Calculated properties

Q: What does PET-OMat-S (machine-learned potential) give for HfZr3O8 (I-42m) (-0.75% biaxial strain in the (110) plane)?
A: The mean atomic volume is 11 Å^3/atom.

Task: estimate the MS2 result for Pd2InBi (Pmn2_1, orthorhombic) (remark: doubtful: it includes the strain energy of another functional's geometry).
Answer: formation energy -0.4 eV atom⁻¹

Q: What does r2SCAN give for WTaCSi (R3m, rhombohedral)?
A: The calculated density is 12.41 g/cc, the nearest-neighbor distance averaged over all atoms is 2.272 Å, the a is 3.104 Å, the cell length c is 19.49 Å and the mean bond length between the Ta site and its 3 nearest neighbours is 2.169 Å.

Task: estimate the HSE06 result for Sr2H3NO6 (P-62m, hexagonal).
Answer: calculated direct band gap 5.227 eV